DFT results

rev-vdW-DF2 predicts that a sheet of RuPd4AlI2 (space group I4/mmm) (1 layer) (remark: doubtful: it includes the strain energy of another functional's geometry) has a formation energy of -0.30 eV/atom. DFT-PBE gives a neutral vacant vanadium site (Va_V) in VNiSi (space group F-43m, no. 216) (24-atom cell, from the pure elements) a formation energy of 0.26 eV.